Mn2Co3Ge [R-3m]
functional: r²SCAN
ρ_calc: 7.73 g cm⁻³
energy of cohesion: 4.24 eV atom⁻¹
DOS at EF: 0.63 per eV per atom

Sn3BrF5 [P21/c]
functional: HSE
calculated smallest direct gap: 3.97 eV

KAuZn [P4/nmm]
functional: GGA-PBEsol
e-ph-limited resistivity at 300 K, minimised over current direction: 15.14 micro-ohm cm
electrical resistivity anisotropy ratio (max/min): 10.20
resistivity of a square wire of width 8 nm at 300 K: 26.7 micro-ohm cm

Zn2In2N3F [P-4m2]
functional: HSE
calculated bandgap energy: 1.3 eV